* gas-phase reaction La(nPr)3 → LaH(nPr)2 + propene: transition-state theory on ωB97M(2)//PBE0-D3(BJ) (remark: not checked against measurements; the saddle lies below the separated products) log10 of the high-pressure rate constant in s⁻¹ (200 °C) 4.9, log10 of the high-pressure rate constant in s⁻¹ (300 °C) 6.4, log10 of the high-pressure rate constant in s⁻¹ (400 °C) 7.6
* tetragonal (P42/nmc) HfO2 with Sb on 18.8% of the cation sites and compensating vacancies on 4.69% of the O sites, stress-free, one quasi-random Hf26Sb6O61 cell: HSE06 on r²SCAN+rVV10 geometries (remark: not checked against measurements; the tetragonal cell is distorted, and is tetragonal only on average) theoretical band gap (counting any defect levels) 4.3 eV
* amorphous InGaZnO4, Ga atom (bonded to 4 O; 3.91 Å from the defect) (the lower in coupling of 2 such) at an O vacancy (charge 0; the missing O was bonded to 2 Ga and 1 Zn; nearest metals Ga at 1.6 Å, Ga at 1.6 Å, Zn at 2.0 Å, Zn at 3.8 Å and In at 3.8 Å): LAK on r²SCAN geometries (remark: such values missed their lab check; a learned potential made the glass) quadrupole coupling C_Q of ⁷¹Ga -8.4 MHz
* Zr9Ni11 [I4/m, no. 87], r2SCAN structure: PBEsol + Boltzmann transport with a constant relaxation time (remark: the same calculation in r2SCAN missed its lab check on Hall coefficients for a constant mean free path) ordinary weak-field Hall coefficient at 295 K (negative if electron-like) (field along a) 2.60 ×10⁻¹⁰ m³/C, ordinary weak-field Hall coefficient at 295 K (negative if electron-like) (field along c) 6.18 ×10⁻¹⁰ m³/C, ordinary weak-field Hall coefficient at 295 K (negative if electron-like) (averaged over directions) 3.79 ×10⁻¹⁰ m³/C
* HfO2:Ba (Pca2₁, 3.12% cation-site substitution, 1.56% of O sites vacant for charge balance), (111) film at +1% biaxial strain, one quasi-random Hf31BaO63 cell, uniform polarization reversal with the polar and spacer layers swapping roles: r²SCAN+rVV10 mean travel of the anions relative to the cations 0.527 Å, effective charge of an anion over its travel -1.94 e
* C (carbon) [Fd-3m, no. 227], interstitial sodium, charge +1: HSE (remark: from a small supercell, whose images affect the defect strongly) distance from Na to C (the 4 nearest C) 1.71 Å, stretching force constant between Na and C (the 4 nearest C) 29.3 eV/Å², distance from Na to C (the 5th to 10th nearest C) 1.89 Å, stretching force constant between Na and C (the 5th to 10th nearest C) 15.8 eV/Å²
* BN [F-43m], Al on B's site, neutral, 1e20 defects/cm³, 300 K, relaxation-time approximation: HSE06 (partly with r²SCAN force constants) + T-matrix and Boltzmann transport (remark: the same calculation in r2SCAN missed its lab check) phonon frequency (below which 50% of the heat is carried) 6.6 THz, phonon mean free path (below which 50% of the heat is carried) 480 nm
* gas-phase reaction MoCl2(OH)3 → MoCl(OH)3 + Cl: CCSD(T)//PBE0-D3(BJ) bond dissociation enthalpy at 298 K 256.0 kJ/mol